Simulation summary

HSE06 on r²SCAN+rVV10 geometries run on single-layer GeS with the SnS-type structure, at -2% strain along the armchair axis with the other axis held, uniform polarization reversal at fixed lattice (remark: not checked against measurements; not at this method's own saddle) finished: barrier to polarisation reversal = 496.68 meV per 4-atom cell